Computed values

| crystal | symmetry | system | functional | result |
|---|---|---|---|---|
| MgCu2HfTe4 | I-42m | - | r2SCAN+D3(BJ) | volume 29.3 Å³ per atom |
| tetragonal B2NAs | I-42d | on the lattice of B2NP | EV93 | calculated band gap 2.33 eV |